Calculated properties

InGaZnO4 (amorphous), O atom (bonded to 1 In, 1 Ga and 1 Zn; to 1 In, 1 Ga and 2 Zn without the defect; 3.89 Å from the defect) at an O vacancy holding one H (charge -1; as H on metal; the missing O was bonded to 1 In, 1 Ga and 2 Zn; nearest metals Zn at 1.9 Å, Zn at 2.1 Å, In at 2.7 Å, Ga at 2.7 Å and Zn at 3.1 Å) by r2SCAN meta-GGA (remark: such values missed their lab check; a learned potential made the glass; metals trap two of the electrons, and in HSE06 such forms are almost never as stable as charge +1) => nuclear quadrupole coupling constant C_Q of ¹⁷O 3.69 MHz, asymmetry parameter η of the electric field gradient tensor 0.82